Relaxed structures from a DFT study of an adlayer of HfCp on Si-terminated HfSi(210) (axes b < c < a)

They can include metastable forms and reference structures, such as a clean host or a free molecule. Learned potentials proposed many of the starting structures, and made any amorphous part.

A slab (C40H40Hf56Si48), relaxed in rev-vdW-DF2 with the first 40 atoms held:
184
Lattice="14.6273 0 0 -0.3528 14.6231 0 0 0 25" pbc="T T F"
Si 0.354 1.42 6
Si 6.852 2.216 6
Si 11.236 5.076 6
Si 3.107 5.872 6
Si 7.491 8.732 6
Si 13.99 9.527 6
Si 3.746 12.387 6
Si 10.244 13.183 6
Hf 12.425 0.544 6.156
Hf 2.293 3.295 6.156
Hf 8.68 4.2 6.156
Hf 13.176 6.951 6.156
Hf 4.935 7.856 6.156
Hf 9.431 10.607 6.156
Hf 1.19 11.512 6.156
Hf 5.686 14.262 6.156
Hf 9.094 0.878 6.669
Hf 13.59 3.629 6.669
Hf 5.349 4.534 6.669
Hf 9.845 7.285 6.669
Hf 1.604 8.19 6.669
Hf 6.1 10.94 6.669
Hf 12.486 11.846 6.669
Hf 2.355 14.596 6.669
Si 4.535 1.957 6.825
Si 11.034 2.753 6.825
Si 0.79 5.613 6.825
Si 7.289 6.409 6.825
Si 11.673 9.269 6.825
Si 3.543 10.065 6.825
Si 7.928 12.925 6.825
Si -0.201 13.721 6.825
Si 4.901 0.217 8.543
Si 9.285 3.077 8.543
Si 1.156 3.873 8.543
Si 5.54 6.732 8.543
Si 12.038 7.528 8.543
Si 1.795 10.388 8.543
Si 8.293 11.184 8.543
Si 12.677 14.044 8.543
Hf 0.359 1.283 8.739
Hf 6.715 2.228 8.705
Hf 7.496 8.595 8.739
Hf 13.852 9.539 8.705
Hf 11.216 4.949 8.751
Hf 2.987 5.829 8.802
Hf 3.726 12.261 8.751
Hf 10.125 13.14 8.802
Hf 7.923 5.291 9.21
Hf 14.27 6.21 9.178
Hf 0.433 12.602 9.211
Hf 6.78 13.521 9.178
Si 9.105 0.766 9.339
Hf 11.67 1.635 9.269
Hf 3.409 2.563 9.291
Si 13.491 3.615 9.348
Si 1.615 8.078 9.339
Hf 4.18 8.946 9.269
Hf 10.546 9.874 9.29
Si 6.001 10.926 9.348
Si 5.33 4.444 9.378
Si 9.758 7.267 9.376
Si 12.468 11.755 9.378
Si 2.268 14.579 9.376
Si 7.368 1.114 11.005
Si -0.122 8.425 11.005
Si 13.802 1.881 11.113
Si 6.312 9.192 11.113
Hf 4.821 0.238 11.158
Hf 9.289 2.969 11.238
Hf 5.541 6.624 11.198
Hf 11.958 7.549 11.158
Hf 1.799 10.281 11.238
Hf 12.678 13.935 11.198
Hf 1.027 3.861 11.296
Si 10.096 5.593 11.294
Hf 8.164 11.173 11.296
Si 2.606 12.905 11.294
Si 3.642 4.692 11.43
Si 10.779 12.003 11.431
Hf 1.465 0.653 11.714
Hf 6.056 3.296 11.659
Hf 12.385 4.238 11.7
Hf 2.215 6.969 11.69
Hf 8.602 7.964 11.714
Hf 13.193 10.608 11.659
Hf 4.895 11.55 11.701
Hf 9.353 14.281 11.689
Si 14.233 6.198 11.846
Si 6.743 13.509 11.846
Si 7.795 5.284 11.936
Si 0.305 12.595 11.936
Si 3.542 2.338 12.139
Si 10.68 9.649 12.138
Si 11.569 1.611 12.2
Si 4.079 8.922 12.2
H 11.121 4.531 13.5
H 3.632 11.845 13.501
Hf 7.675 1.064 13.579
Hf 0.182 8.376 13.58
Hf 14.069 2.185 13.762
H 8.898 7.11 13.797
Hf 6.579 9.496 13.762
H 1.407 14.422 13.798
Hf 2.214 3.605 14.081
H 6.324 6.324 14.14
Hf 9.352 10.915 14.082
H 13.461 13.636 14.141
H 9.436 3.623 14.244
C 11.921 4.814 14.233
Hf 14.291 5.183 14.185
H 1.952 10.93 14.241
C 4.433 12.126 14.234
Hf 6.803 12.494 14.185
C 0.951 0.39 14.287
H 3.377 6.547 14.259
C 8.088 7.701 14.286
H 10.527 13.849 14.259
H 6.806 4.007 14.4
H 11.634 7.041 14.35
H 13.951 11.323 14.402
H 4.148 14.354 14.351
C 6.806 7.159 14.643
C 13.942 14.471 14.644
C 8.743 2.981 14.783
C 12.032 6.127 14.795
C 1.258 10.291 14.781
C 4.545 13.439 14.796
C 7.337 3.178 14.865
C 3.156 5.728 14.95
C -0.147 10.492 14.866
C 10.3 13.033 14.951
H 5.113 4.668 15.134
H 12.252 11.966 15.146
C 1.227 1.49 15.201
H 12.267 2.811 15.193
C 12.549 3.881 15.159
C 8.366 8.801 15.2
H 4.777 10.123 15.192
C 5.06 11.193 15.159
C 4.067 4.748 15.406
C 11.205 12.05 15.413
H 2.277 1.764 15.454
C 9.073 1.83 15.543
C 1.586 9.139 15.54
H 9.416 9.074 15.452
C 9.015 12.783 15.548
C 1.874 5.47 15.551
H 1.077 6.255 15.568
H 8.221 13.571 15.559
C 13.78 0.588 15.73
H 10.07 1.414 15.676
C 6.795 2.141 15.667
C 6.291 7.898 15.73
H 2.581 8.719 15.671
C 13.936 9.457 15.67
H 5.739 2.003 15.899
H 12.882 9.323 15.906
C 12.72 6.023 16.03
C 5.233 13.333 16.031
C 7.87 1.312 16.097
C 0.103 1.572 16.098
C 0.382 8.625 16.098
C 7.241 8.882 16.098
H 12.81 0.423 16.199
H 5.322 7.732 16.199
C 3.384 3.906 16.331
C 13.027 4.661 16.27
C 10.515 11.213 16.336
C 5.539 11.971 16.27
C 2.057 4.38 16.467
C 9.189 11.693 16.467
H 12.949 6.85 16.697
H 5.463 14.16 16.698
H 7.799 0.478 16.788
H 0.31 7.791 16.789
H -0.011 2.283 16.911
H 3.826 3.078 16.883
H 7.128 9.592 16.912
H 10.95 10.383 16.89
H 1.295 3.966 17.12
H 8.423 11.284 17.118
H 13.537 4.276 17.15
H 6.048 11.585 17.15

A slab (C40H40Hf56Si48), relaxed in rev-vdW-DF2 with the first 40 atoms held:
184
Lattice="14.6273 0 0 -0.3528 14.6231 0 0 0 25" pbc="T T F"
Si 0.354 1.42 6
Si 6.852 2.216 6
Si 11.236 5.076 6
Si 3.107 5.872 6
Si 7.491 8.732 6
Si 13.99 9.527 6
Si 3.746 12.387 6
Si 10.244 13.183 6
Hf 12.425 0.544 6.156
Hf 2.293 3.295 6.156
Hf 8.68 4.2 6.156
Hf 13.176 6.951 6.156
Hf 4.935 7.856 6.156
Hf 9.431 10.607 6.156
Hf 1.19 11.512 6.156
Hf 5.686 14.262 6.156
Hf 9.094 0.878 6.669
Hf 13.59 3.629 6.669
Hf 5.349 4.534 6.669
Hf 9.845 7.285 6.669
Hf 1.604 8.19 6.669
Hf 6.1 10.94 6.669
Hf 12.486 11.846 6.669
Hf 2.355 14.596 6.669
Si 4.535 1.957 6.825
Si 11.034 2.753 6.825
Si 0.79 5.613 6.825
Si 7.289 6.409 6.825
Si 11.673 9.269 6.825
Si 3.543 10.065 6.825
Si 7.928 12.925 6.825
Si -0.201 13.721 6.825
Si 4.901 0.217 8.543
Si 9.285 3.077 8.543
Si 1.156 3.873 8.543
Si 5.54 6.732 8.543
Si 12.038 7.528 8.543
Si 1.795 10.388 8.543
Si 8.293 11.184 8.543
Si 12.677 14.044 8.543
Hf 0.356 1.28 8.736
Hf 6.719 2.224 8.711
Hf 7.502 8.591 8.724
Hf 13.853 9.529 8.731
Hf 10.115 13.154 8.742
Hf 11.223 4.942 8.758
Hf 2.982 5.835 8.771
Hf 3.727 12.264 8.756
Hf 7.914 5.28 9.189
Hf 14.272 6.208 9.226
Hf 0.437 12.601 9.211
Hf 6.782 13.519 9.198
Si 9.097 0.77 9.345
Hf 11.657 1.632 9.266
Hf 3.405 2.564 9.256
Si 13.506 3.599 9.313
Si 1.59 8.094 9.327
Hf 4.178 8.952 9.275
Hf 10.548 9.857 9.28
Si 5.324 4.44 9.384
Si 9.762 7.24 9.371
Si 6.003 10.931 9.351
Si 12.479 11.741 9.379
Si 2.26 14.578 9.374
Si 7.349 1.122 11.023
Si 13.786 1.857 11.104
Si -0.135 8.426 11.075
Si 6.335 9.188 11.08
Si 10.739 11.993 11.139
Hf 4.773 0.289 11.191
Hf 9.28 2.966 11.223
Hf 1.031 3.827 11.226
Hf 5.549 6.635 11.207
Hf 1.813 10.29 11.22
Hf 12.613 13.927 11.24
Hf 11.953 7.506 11.29
Hf 8.148 11.17 11.331
Si 2.603 12.908 11.316
Si 3.618 4.749 11.423
Si 10.086 5.568 11.364
Hf 12.372 4.223 11.588
Hf 2.268 7.059 11.647
Hf 1.427 0.623 11.688
Hf 5.995 3.274 11.701
Hf 8.599 7.907 11.651
Hf 13.129 10.614 11.742
Hf 4.906 11.552 11.712
Hf 9.359 14.278 11.686
Si 7.773 5.258 11.902
Si 14.331 6.116 11.944
Si 0.275 12.608 11.945
Si 6.715 13.514 11.869
Si 3.396 2.425 12.057
Si 11.563 1.66 12.181
Si 4.127 8.956 12.222
Si 10.566 9.718 12.177
H 3.727 11.712 13.542
Hf 7.649 0.993 13.587
Hf 14.133 2.58 13.652
H 9.018 7.182 13.719
Hf 0.184 8.189 13.672
Hf 6.599 9.426 13.701
Hf 10.04 12.02 13.717
H 1.128 14.497 13.861
H 6.005 3.787 14.044
Hf 1.43 5.307 14.01
H 13.33 11.152 13.971
H 4.541 5.694 14.131
H 6.504 6.249 14.143
Hf 13.008 5.556 14.215
H 1.405 11.142 14.245
C 4.577 12.026 14.215
Hf 6.936 12.455 14.203
H 13.112 14.12 14.201
H 8.697 3.899 14.255
C 8.204 7.702 14.274
C 0.794 0.577 14.377
H 4.155 14.221 14.405
C 6.654 3.036 14.531
H 9.898 5.412 14.452
C 13.938 10.362 14.466
C 6.934 7.124 14.619
C 14.057 0.275 14.68
C 8.062 3.172 14.746
C 0.719 10.441 14.716
C 4.611 13.324 14.824
C 3.766 5.592 14.885
C 5.245 11.091 15.124
H 11.077 0.005 15.25
H 3.683 3.388 15.173
C 10.709 5.39 15.173
H 3.164 7.704 15.228
C 8.463 8.743 15.22
H 9.364 9.347 15.225
H 4.93 10.025 15.175
C 1.211 1.626 15.255
H 2.21 2.042 15.291
H 11.188 3.213 15.325
C 13.403 9.361 15.332
H 5.169 1.624 15.444
C 6.198 1.967 15.361
C 3.291 4.37 15.423
H 12.362 9.062 15.369
C 3.022 6.653 15.458
C 11.393 4.234 15.633
H 10.969 7.553 15.642
C 10.484 13.619 15.573
C 13.622 1.182 15.676
C 8.467 2.182 15.666
C 6.389 7.86 15.691
C 1.042 9.48 15.7
C 11.387 12.541 15.745
H 12.472 12.587 15.683
C 11.299 6.527 15.779
C 9.165 13.13 15.823
H 8.267 13.761 15.889
C 0.102 2 16.045
H 9.479 2.019 16.029
H 12.631 1.226 16.122
C 7.318 1.441 16.058
C -0.154 8.814 16.088
C 7.346 8.851 16.07
H 2.033 9.303 16.11
C 10.629 11.375 16.08
C 5.277 13.213 16.064
H 5.433 7.665 16.172
C 9.264 11.755 16.167
C 2.239 4.672 16.325
C 2.071 6.083 16.348
H 11.041 10.406 16.341
C 5.669 11.869 16.265
C 12.411 4.66 16.527
H 8.446 11.129 16.502
C 12.357 6.076 16.613
H 7.308 0.666 16.816
H 0.088 2.766 16.811
H 5.432 14.022 16.771
H 1.694 3.961 16.936
H 14.393 8.049 16.851
H 7.224 9.545 16.896
H 1.36 6.623 16.964
H 13.093 4.02 17.076
H 6.174 11.493 17.152
H 12.979 6.692 17.255

A slab (C40H40Hf56Si48), relaxed in rev-vdW-DF2 with the first 40 atoms held:
184
Lattice="14.6273 0 0 -0.3528 14.6231 0 0 0 25" pbc="T T F"
Si 0.354 1.42 6
Si 6.852 2.216 6
Si 11.236 5.076 6
Si 3.107 5.872 6
Si 7.491 8.732 6
Si 13.99 9.527 6
Si 3.746 12.387 6
Si 10.244 13.183 6
Hf 12.425 0.544 6.156
Hf 2.293 3.295 6.156
Hf 8.68 4.2 6.156
Hf 13.176 6.951 6.156
Hf 4.935 7.856 6.156
Hf 9.431 10.607 6.156
Hf 1.19 11.512 6.156
Hf 5.686 14.262 6.156
Hf 9.094 0.878 6.669
Hf 13.59 3.629 6.669
Hf 5.349 4.534 6.669
Hf 9.845 7.285 6.669
Hf 1.604 8.19 6.669
Hf 6.1 10.94 6.669
Hf 12.486 11.846 6.669
Hf 2.355 14.596 6.669
Si 4.535 1.957 6.825
Si 11.034 2.753 6.825
Si 0.79 5.613 6.825
Si 7.289 6.409 6.825
Si 11.673 9.269 6.825
Si 3.543 10.065 6.825
Si 7.928 12.925 6.825
Si -0.201 13.721 6.825
Si 4.901 0.217 8.543
Si 9.285 3.077 8.543
Si 1.156 3.873 8.543
Si 5.54 6.732 8.543
Si 12.038 7.528 8.543
Si 1.795 10.388 8.543
Si 8.293 11.184 8.543
Si 12.677 14.044 8.543
Hf 0.365 1.284 8.735
Hf 6.718 2.211 8.733
Hf 11.22 4.956 8.748
Hf 7.499 8.589 8.73
Hf 13.851 9.542 8.7
Hf 2.987 5.824 8.809
Hf 3.728 12.256 8.759
Hf 10.124 13.139 8.772
Hf 7.924 5.288 9.206
Hf 14.266 6.211 9.18
Hf 0.423 12.6 9.205
Hf 6.783 13.51 9.22
Si 9.09 0.771 9.322
Hf 11.674 1.639 9.267
Hf 3.41 2.559 9.304
Si 13.496 3.617 9.348
Si 1.607 8.074 9.343
Hf 4.166 8.941 9.256
Hf 10.543 9.877 9.26
Si 6.012 10.906 9.307
Si 5.33 4.433 9.378
Si 9.754 7.269 9.376
Si 12.463 11.753 9.387
Si 2.276 14.562 9.389
Si -0.143 8.43 10.996
Si 7.38 1.088 11.072
Si 13.82 1.888 11.113
Si 6.294 9.167 11.083
Hf 9.304 2.977 11.21
Hf 5.523 6.616 11.198
Hf 11.914 7.603 11.198
Hf 1.776 10.28 11.226
Hf 8.167 11.115 11.219
Hf 12.68 13.947 11.199
Hf 4.862 0.134 11.279
Hf 1.018 3.874 11.291
Si 10.09 5.601 11.295
Si 3.64 4.68 11.435
Si 10.753 12.056 11.439
Si 2.584 12.881 11.353
Hf 4.869 11.518 11.582
Hf 9.417 14.364 11.646
Hf 1.475 0.646 11.71
Hf 6.059 3.288 11.684
Hf 12.37 4.239 11.693
Hf 2.195 6.97 11.707
Hf 8.562 7.938 11.689
Hf 13.136 10.589 11.703
Si 14.207 6.203 11.847
Si 7.787 5.294 11.941
Si 0.279 12.584 11.928
Si 6.865 13.393 11.938
Si 3.551 2.315 12.143
Si 10.53 9.733 12.066
Si 11.61 1.635 12.196
Si 4.06 8.947 12.176
H 11.078 4.333 13.49
Hf 0.043 8.384 13.567
Hf 6.561 9.822 13.638
Hf 7.674 0.839 13.672
Hf 14.107 2.174 13.767
H 1.568 14.557 13.774
H 6.31 3.834 13.932
H 8.617 7.191 13.9
Hf 8.592 12.577 13.998
Hf 2.234 3.703 14.058
H 5.979 6.67 14.073
H 13.016 11.101 14.149
H 8.985 3.76 14.204
C 11.867 4.667 14.217
Hf 14.208 5.184 14.188
Hf 5.537 12.836 14.192
H 11.706 12.88 14.243
H 13.7 13.579 14.231
C 1.074 0.471 14.265
H 3.219 6.729 14.27
H 2.442 12.647 14.342
H 11.431 6.861 14.372
C 7.864 7.835 14.399
H 1.071 11.27 14.374
C 6.875 3.05 14.468
C 6.497 7.472 14.595
C 13.675 10.362 14.631
C 8.286 3.083 14.69
C 14.125 14.468 14.686
C 11.883 5.971 14.808
C 0.455 10.507 14.832
C 3.045 5.877 14.936
C 10.898 12.788 14.964
C 12.549 3.759 15.133
H 5.066 4.94 15.129
C 3.223 12.688 15.097
C 1.313 1.605 15.156
H 12.308 2.674 15.152
H 10.724 10.582 15.215
H 10.698 0.289 15.303
C 6.315 2.077 15.348
C 8.171 8.875 15.329
H 3.818 0.264 15.403
H 5.259 1.834 15.417
H 2.363 1.913 15.393
C 4.013 4.953 15.39
C 13.245 9.251 15.416
H 3.718 10.533 15.423
C 1.78 5.545 15.54
H 12.224 8.882 15.488
H 9.147 9.33 15.452
C 10.361 11.574 15.466
C 10.162 13.864 15.517
H 0.949 6.301 15.574
C 5.95 8.332 15.576
C 3.781 13.874 15.639
C 8.593 2.122 15.678
C 0.889 9.476 15.692
C 3.908 11.577 15.656
C 13.951 0.569 15.774
H 4.921 8.313 15.933
C 12.561 5.887 16.049
C 6.993 9.183 16.047
H 1.909 9.31 16.03
C 7.381 1.501 16.09
C 0.216 1.622 16.091
H 9.583 1.917 16.076
C 14.382 8.702 16.065
H 13.014 0.343 16.281
C 3.383 4.069 16.312
C 12.96 4.546 16.265
C 9.279 11.899 16.326
C 9.156 13.315 16.359
C 2.03 4.464 16.451
C 4.894 12.081 16.546
C 4.818 13.497 16.534
H 12.715 6.707 16.743
H 14.393 7.882 16.775
H 6.897 9.93 16.827
H 7.292 0.751 16.866
H 0.082 2.332 16.9
H 3.88 3.271 16.861
H 8.673 11.199 16.892
H 8.436 13.87 16.95
H 1.297 4.008 17.108
H 13.48 4.179 17.147
H 5.41 14.167 17.147
H 5.572 11.494 17.157

A slab (C40H40Hf56Si48), relaxed in rev-vdW-DF2 with the first 40 atoms held:
184
Lattice="14.6273 0 0 -0.3528 14.6231 0 0 0 25" pbc="T T F"
Si 0.354 1.42 6
Si 6.852 2.216 6
Si 11.236 5.076 6
Si 3.107 5.872 6
Si 7.491 8.732 6
Si 13.99 9.527 6
Si 3.746 12.387 6
Si 10.244 13.183 6
Hf 12.425 0.544 6.156
Hf 2.293 3.295 6.156
Hf 8.68 4.2 6.156
Hf 13.176 6.951 6.156
Hf 4.935 7.856 6.156
Hf 9.431 10.607 6.156
Hf 1.19 11.512 6.156
Hf 5.686 14.262 6.156
Hf 9.094 0.878 6.669
Hf 13.59 3.629 6.669
Hf 5.349 4.534 6.669
Hf 9.845 7.285 6.669
Hf 1.604 8.19 6.669
Hf 6.1 10.94 6.669
Hf 12.486 11.846 6.669
Hf 2.355 14.596 6.669
Si 4.535 1.957 6.825
Si 11.034 2.753 6.825
Si 0.79 5.613 6.825
Si 7.289 6.409 6.825
Si 11.673 9.269 6.825
Si 3.543 10.065 6.825
Si 7.928 12.925 6.825
Si -0.201 13.721 6.825
Si 4.901 0.217 8.543
Si 9.285 3.077 8.543
Si 1.156 3.873 8.543
Si 5.54 6.732 8.543
Si 12.038 7.528 8.543
Si 1.795 10.388 8.543
Si 8.293 11.184 8.543
Si 12.677 14.044 8.543
Hf 0.354 1.285 8.743
Hf 6.72 2.223 8.722
Hf 11.222 4.947 8.749
Hf 7.496 8.591 8.727
Hf 13.852 9.545 8.703
Hf 10.116 13.158 8.73
Hf 2.982 5.832 8.807
Hf 3.724 12.258 8.76
Hf 7.924 5.282 9.187
Hf 14.269 6.217 9.182
Hf 0.436 12.603 9.21
Hf 6.785 13.516 9.197
Si 9.101 0.775 9.332
Hf 11.67 1.636 9.287
Hf 3.409 2.564 9.291
Si 1.606 8.086 9.344
Hf 4.174 8.947 9.275
Hf 10.549 9.86 9.273
Si 5.999 10.926 9.35
Si 13.497 3.616 9.357
Si 5.329 4.443 9.377
Si 9.753 7.258 9.36
Si 12.482 11.75 9.374
Si 2.265 14.576 9.373
Si 7.375 1.115 11.036
Si -0.15 8.451 11.006
Si 13.804 1.875 11.133
Si 6.315 9.177 11.073
Si 10.74 11.996 11.117
Hf 4.821 0.231 11.158
Hf 9.307 2.967 11.227
Hf 5.539 6.624 11.214
Hf 11.907 7.615 11.184
Hf 1.795 10.286 11.241
Hf 12.629 13.932 11.241
Hf 1.022 3.873 11.298
Si 10.108 5.59 11.288
Hf 8.147 11.153 11.338
Si 2.608 12.901 11.312
Si 3.641 4.699 11.425
Hf 9.382 14.265 11.636
Hf 1.469 0.649 11.71
Hf 6.057 3.291 11.673
Hf 12.385 4.234 11.709
Hf 2.197 6.969 11.692
Hf 8.589 7.912 11.663
Hf 13.126 10.621 11.72
Hf 4.912 11.539 11.717
Si 14.194 6.223 11.848
Si 7.8 5.271 11.887
Si 0.283 12.603 11.928
Si 6.742 13.5 11.876
Si 3.538 2.341 12.124
Si 11.573 1.621 12.231
Si 4.076 8.926 12.223
Si 10.552 9.749 12.195
H 11.135 4.455 13.548
Hf 7.849 0.954 13.585
Hf 0.193 8.386 13.566
H 3.754 11.81 13.559
H 8.832 7.017 13.741
Hf 6.537 9.404 13.687
Hf 10.076 12.079 13.695
Hf 14.137 2.204 13.784
H 1.501 14.471 13.765
H 6.39 3.811 14.005
H 6.243 6.269 14.014
Hf 2.28 3.691 14.071
H 9.073 3.858 14.163
Hf 14.305 5.211 14.185
H 1.588 11.184 14.194
C 4.608 12.095 14.236
Hf 6.993 12.437 14.201
H 13.581 13.658 14.241
C 1.05 0.447 14.26
C 11.938 4.77 14.264
H 3.366 6.649 14.275
C 8.043 7.587 14.284
H 13.514 11.202 14.274
H 11.595 6.987 14.376
H 4.296 14.316 14.375
C 7.01 3.07 14.534
C 6.718 7.09 14.548
C 8.43 3.143 14.671
C 0.97 10.464 14.727
C 14.168 10.455 14.743
C 14.077 14.507 14.707
C 12.022 6.087 14.82
C 4.709 13.405 14.811
C 3.159 5.822 14.962
C 1.363 1.575 15.138
H 12.355 2.779 15.218
C 12.613 3.858 15.178
H 5.143 4.819 15.202
H 4.914 10.099 15.219
C 5.247 11.155 15.155
H 2.433 1.835 15.338
C 8.323 8.585 15.266
H 9.259 9.129 15.327
C 6.54 2.039 15.396
C 4.087 4.867 15.437
H 10.786 14.543 15.444
H 5.497 1.745 15.51
C 1.874 5.536 15.547
C 1.426 9.397 15.54
C 8.83 2.153 15.598
H 1.064 6.313 15.555
C 6.174 7.832 15.62
C 13.755 9.384 15.583
H 2.467 9.133 15.719
C 10.513 13.518 15.683
C 13.972 0.636 15.809
H 12.725 9.095 15.78
C 11.389 12.41 15.785
H 12.474 12.442 15.759
H 9.853 1.956 15.912
C 9.179 13.043 15.867
C 12.734 6.006 16.044
C 10.598 11.236 15.988
C 5.395 13.294 16.042
H 8.295 13.684 15.966
C 7.667 1.473 16.056
C 0.291 1.646 16.101
H 5.186 7.692 16.054
C 0.289 8.731 16.077
C 7.177 8.747 16.069
C 9.236 11.638 16.082
H 10.979 10.233 16.157
C 13.083 4.654 16.282
C 5.723 11.937 16.27
H 13.045 0.469 16.353
C 3.412 4.012 16.354
H 8.4 11.004 16.357
C 2.074 4.454 16.471
H 12.954 6.84 16.706
H 5.609 14.116 16.719
H 7.648 0.709 16.827
H 0.312 7.911 16.789
H 0.204 2.365 16.908
H 3.869 3.195 16.91
H 7.064 9.435 16.904
H 1.317 4.032 17.122
H 13.617 4.285 17.155
H 6.231 11.557 17.155

A slab (C45H45Hf57Si48), relaxed in rev-vdW-DF2 with the first 40 atoms held:
195
Lattice="14.6273 0 0 -0.3528 14.6231 0 0 0 25" pbc="T T F"
Si 0.354 1.42 6
Si 6.852 2.216 6
Si 11.236 5.076 6
Si 3.107 5.872 6
Si 7.491 8.732 6
Si 13.99 9.527 6
Si 3.746 12.387 6
Si 10.244 13.183 6
Hf 12.425 0.544 6.156
Hf 2.293 3.295 6.156
Hf 8.68 4.2 6.156
Hf 13.176 6.951 6.156
Hf 4.935 7.856 6.156
Hf 9.431 10.607 6.156
Hf 1.19 11.512 6.156
Hf 5.686 14.262 6.156
Hf 9.094 0.878 6.669
Hf 13.59 3.629 6.669
Hf 5.349 4.534 6.669
Hf 9.845 7.285 6.669
Hf 1.604 8.19 6.669
Hf 6.1 10.94 6.669
Hf 12.486 11.846 6.669
Hf 2.355 14.596 6.669
Si 4.535 1.957 6.825
Si 11.034 2.753 6.825
Si 0.79 5.613 6.825
Si 7.289 6.409 6.825
Si 11.673 9.269 6.825
Si 3.543 10.065 6.825
Si 7.928 12.925 6.825
Si -0.201 13.721 6.825
Si 4.901 0.217 8.543
Si 9.285 3.077 8.543
Si 1.156 3.873 8.543
Si 5.54 6.732 8.543
Si 12.038 7.528 8.543
Si 1.795 10.388 8.543
Si 8.293 11.184 8.543
Si 12.677 14.044 8.543
Hf 0.358 1.28 8.722
Hf 6.714 2.241 8.698
Hf 2.973 5.857 8.719
Hf 7.499 8.594 8.738
Hf 13.853 9.537 8.723
Hf 3.728 12.258 8.743
Hf 11.208 4.947 8.767
Hf 10.116 13.149 8.807
Hf 14.274 6.206 9.192
Hf 0.429 12.591 9.182
Hf 6.781 13.534 9.179
Si 9.096 0.777 9.348
Hf 11.659 1.631 9.271
Hf 3.406 2.543 9.255
Si 13.485 3.615 9.346
Hf 7.93 5.298 9.289
Si 1.604 8.09 9.332
Hf 4.171 8.95 9.28
Hf 10.541 9.876 9.301
Si 6.003 10.934 9.346
Si 5.34 4.444 9.359
Si 9.758 7.268 9.392
Si 12.458 11.757 9.376
Si 2.259 14.567 9.353
Si 7.331 1.141 10.997
Si -0.117 8.429 11.037
Si 13.809 1.861 11.067
Si 3.597 4.678 11.079
Si 6.299 9.184 11.087
Hf 4.765 0.297 11.172
Hf 5.47 6.62 11.242
Hf 11.958 7.549 11.162
Hf 1.806 10.281 11.221
Hf 12.676 13.932 11.21
Hf 9.294 2.957 11.261
Hf 1.016 3.836 11.331
Si 10.114 5.592 11.33
Hf 8.145 11.189 11.299
Si 2.608 12.898 11.271
Si 10.77 12.015 11.421
Hf 2.25 6.944 11.632
Hf 1.451 0.593 11.655
Hf 5.972 3.315 11.678
Hf 12.416 4.227 11.72
Hf 13.187 10.605 11.669
Hf 4.89 11.545 11.697
Hf 9.325 14.285 11.706
Hf 8.593 7.981 11.768
Si 6.697 13.545 11.844
Si 14.237 6.193 11.872
Si 0.304 12.577 11.878
Si 7.784 5.311 12.11
Si 10.667 9.67 12.144
Si 11.58 1.608 12.204
Si 3.417 2.426 12.165
Si 4.061 8.948 12.236
Hf 7.606 1.151 13.575
H 11.34 4.543 13.583
Hf 0.381 8.264 13.585
H 3.586 11.886 13.554
Hf 14.042 2.059 13.68
H 9.331 3.554 13.713
Hf 3.028 4.753 13.658
Hf 6.603 9.507 13.696
H 1.342 14.29 13.719
H 6.128 6.699 14.042
H 9.035 7.268 13.952
H 13.502 11.093 14.043
H 13.374 13.558 13.994
H 6.551 3.728 14.121
Hf 9.341 10.954 14.121
H 1.563 11.2 14.127
C 12.229 4.797 14.229
Hf -0.026 5.1 14.167
C 8.09 7.843 14.228
Hf 6.75 12.57 14.187
H 10.392 13.932 14.247
C 0.911 0.238 14.266
C 4.345 12.201 14.306
H 4.097 14.434 14.297
H 11.976 7.025 14.382
C 8.737 3.053 14.5
C 13.856 14.372 14.532
C 14.155 10.371 14.558
C 0.949 10.473 14.654
C 7.295 3.285 14.83
C 12.382 6.105 14.805
C 6.849 7.107 14.786
C 4.492 13.539 14.784
C 10.202 13.11 14.944
C 12.871 3.833 15.131
Hf 8.375 5.404 15.107
C 8.355 9.027 15.147
H 12.484 2.794 15.215
H 12.212 12.156 15.184
C 1.202 1.225 15.256
H 10.222 1.565 15.319
H 2.145 1.757 15.32
C 9.198 1.93 15.287
H 4.78 10.24 15.309
C 4.971 11.318 15.262
H 3.704 7.174 15.429
C 13.732 9.331 15.433
C 11.157 12.188 15.434
H 9.398 9.096 15.549
C 8.924 12.81 15.546
C 13.674 0.489 15.611
H 5.434 5.091 15.649
H 12.698 9.021 15.584
C 1.397 9.491 15.567
H 8.121 13.598 15.569
C 6.941 2.19 15.717
C 4.347 5.042 15.723
C 3.455 6.143 15.663
C 6.316 8.039 15.786
H 2.434 9.313 15.846
C 3.571 3.856 15.918
C 2.13 5.65 15.86
C 8.103 1.447 16.038
H 3.959 2.847 16.026
C 2.207 4.242 16.047
C 13.08 5.968 16.029
H 1.246 6.284 15.992
C 5.224 13.497 15.998
H 12.688 0.353 16.051
C 0.06 1.391 16.063
H 5.947 2.025 16.125
C 0.263 8.788 16.059
C 7.21 9.057 16.068
C 13.378 4.604 16.247
H 1.381 3.595 16.32
H 5.378 7.889 16.317
C 5.508 12.138 16.303
C 10.514 11.353 16.388
C 9.166 11.759 16.501
H 10.813 4.195 16.605
H 10.69 6.911 16.555
H 5.489 14.353 16.611
H 13.321 6.777 16.712
H 8.149 0.64 16.766
C 9.889 6.233 16.83
H 0.289 8.025 16.832
H 7.061 9.802 16.846
H -0.044 2.074 16.903
C 9.959 4.808 16.876
H 10.997 10.562 16.961
H 13.896 4.211 17.12
H 8.424 11.315 17.156
H 6.036 11.792 17.189
C 8.709 4.33 17.347
C 8.597 6.612 17.279
H 8.237 7.626 17.381
H 8.438 3.289 17.473
C 7.856 5.438 17.567
H 6.825 5.397 17.911
